InP, Be–O defect pair (Be_{In}–O_{P}), charge state +2
functional: r²SCAN
remark: such values missed their lab check, which had only other elements; one k-point can split like atoms by about 0.3 eV
initial-state P 2p core-level binding energy shift relative to the pristine crystal for an atom 2.7 Å from the defect center: 1.49 eV
ΔEB(P 2p) relative to the perfect crystal (initial state, mean of 2 atoms 2.9 Å from the defect centre): 0.12 eV
ΔEB(In 3d) relative to the perfect crystal (initial state, mean of 2 atoms 4.0 Å from the defect centre): 1.11 eV
average initial-state In 3d core-level shift (CLS, binding-energy scale) from pristine bulk for 2 atoms in the shell 4.1 Å from the defect center, lower in value of the shell's 2 environments: 0.23 eV
In 3d BE(defective) − BE(pristine), initial state only, single atom, higher-valued of 2 kinds of site at 4.1 Å from the defect centre: 0.45 eV
initial-state In 3d core-level binding energy shift relative to the pristine crystal for an atom 4.3 Å from the defect center: 1.09 eV